DFT results

## Cu₂BeCl₄ (I4̄2m), neutral copper self-interstitial (Cuᵢ), 35-atom host supercell
optB86b-vdW results
theoretical widest gap near the Fermi level: 1.047 eV
theoretical gap between filled and empty levels: 0.022 eV

## ZrSeTe, bismuth atom occupying a selenium lattice site (Bi_Se) in a sheet, 1 out of 12
r2SCAN+D3(BJ)-ATM results
remark: doubtful
substitution energy: 2.57 eV

## InAg₂Y, film with its surfaces parallel to the (110) planes, thickness ~10 Å, Cu replacing the outermost Ag atoms
r²SCAN results
work function: 3.49 eV

## alpha-UNa₂O₄(100) surface, t_film = 11.4 Å
HSE results
surface energy: 0.52 J/m2

## In₂Ag₃Au₃(112̄0) surface (P3m1), t_film = 7.4 Å
HSE results
theoretical band gap: 0.00 eV

## Y₃CTe (Cmcm)
PET-MAD-S 1.6 (machine-learned potential) results
formation energy: -0.94 eV/atom

## W₄Ta₂PS₉Se₂ (P1), intermediate pair configuration
OFR2 results
density of states within about 0.4 eV of the Fermi level: 0.418 states/eV per atom

## Cs₄SSe (R3̄m), neutral selenium-on-sulfur antisite defect (Se_S), 24-atom supercell, elemental reference states
vdW-DF-cx results
remark: doubtful: it includes the strain energy of another functional's geometry
formation energy: 0.09 eV

## In2GaAl2N5 (I-4m2), neutral N vacancy (next to 2 Al and 2 In), 50-atom cell, from the pure elements
HSE results
remark: doubtful: it includes the strain energy of another functional's geometry
formation energy: 3.26 eV

## WGe2 (I4/mmm), Bi substituting for W, 1 in 9
GGA-PBEsol results
density of states within about 0.4 eV of the Fermi level: 0.304 states/eV per atom

## Sn3Ge3Se5Te (P3m1), neutral Se interstitial, 36-atom cell, from the pure elements
BLYP results
remark: doubtful: it includes the strain energy of another functional's geometry
formation energy: 3.78 eV

## In₂ZnPd₂ (P4/mbm)
GGA-PBEsol results
density of states within about 0.2 eV of the Fermi level: 0.251 states/eV per atom

## scheelite HfGeO₄(101) surface, t_film = 4.4 Å
r²SCAN results
ionization potential: 7.31 eV

## AlLiRb₂H₆ (Fm3̄m)
HSE results
theoretical band gap: 3.29 eV

## Al₅CuHf (P4/mmm), neutral copper-on-hafnium antisite defect (Cu_Hf), 28-atom supercell, elemental reference states
GGA-PBEsol results
formation energy: 1.58 eV

## Ti₂Hf₅C₃N₄ (R3m), germanium atom occupying a carbon lattice site (Ge_C) (next to 3 Hf and 3 Ti), dopant: Ge, 11.1%
GGA-PBEsol results
remark: doubtful: the average over energy may be far from the value at the Fermi level itself, and can even change the other way
density of states within about 0.4 eV of the Fermi level: 0.280 states/eV per atom

## Ru2CoNi2Al3 (R3m), (11-20) surface, 10.2 Å film
BLYP results
magnetic moment: 0.31 μB/atom

## Al₂Ga₃ScN₆ (R3), neutral vacant aluminum site (Va_Al) (site 1 of 2), 48-atom host supercell
DFT-LDA results
theoretical widest gap near the Fermi level: 1.878 eV
theoretical gap between filled and empty levels: 0.251 eV

## Cu₃SrO₄ (P4/mmm), neutral argon in an interstitial position (Arᵢ), 32-atom host supercell
HSE results
net spin moment of the cell: 12 μB
largest spin moment on one atom: 0.749 μB

## Al₄Ga₃N₇ (C2/m), mercury atom occupying an aluminum lattice site (Hg_Al) (site 2 of 2), 1 out of 16
GGA-PBEsol results
remark: doubtful: the moment doesn't fit the electron count, so bands are partly filled on this k-mesh
net spin moment of the cell: 0.882 μB
largest spin moment on one atom: 0.139 μB

## WNb₂S₅Se (Cm)
PET-OMAD-S (machine-learned potential) results
remark: doubtful: it includes the strain energy of another functional's geometry
formation energy: -1.02 eV/atom

## Ga₂InBAs₄ (R3m), mercury atom occupying an indium lattice site (Hg_In), 1 out of 4
MS0 results
density of states within about 0.4 eV of the Fermi level: 0.082 states/eV per atom

## IrCu3 (P4/nmm)
GGA-PBEsol results
theoretical band gap: 0.00 eV

## Pd₂YSi(100) surface (Pnma), t_film = 7.3 Å
r²SCAN results
work function: 4.55 eV

## ReMg₇C₁₂ (P1), intermediate pair configuration
r²SCAN results
shortest distance between the two Re atoms: 2.574 Å

## CrU₂N₃(010) surface (Immm), t_film = 3.7 Å
GGA-PBEsol results
remark: doubtful
largest spin moment on one atom: 2.481 μB

## CuNi₂Te₄S₂ (Cm)
r2SCAN+D3(BJ) results
density: 6.978 g/cm³
mean distance to the nearest neighbour: 2.419 Å
lattice constant a: 11.94 Å
lattice constant b: 3.709 Å
lattice constant c: 8.160 Å
β of the conventional cell: 95.72 °

## Sb₂SSeI₂ (Pm)
PBEsol+D3(BJ) results
hole mass (harmonic mean over directions): 1.991 m_e

## Hf2Zr2S5O (Cm)
r²SCAN results
volume: 18.8 Å³/atom

## HgCd₂Te₃(100) surface (Pmn2₁), t_film = 9.2 Å
r2SCAN+D3(BJ)-ATM results
surface energy: 0.30 J/m2

## SnCu₂Sr(101̄0) surface (P6₃/mmc), t_film = 7.6 Å
DFT-LDA results
remark: doubtful
density of states within about 0.2 eV of the Fermi level: 0.608 states/eV per atom

## SnPd₇Sb₂ (I4/mmm), neutral palladium self-interstitial (Pdᵢ), 30-atom supercell, elemental reference states
SOGGA results
remark: doubtful: it includes the strain energy of another functional's geometry
formation energy: -0.72 eV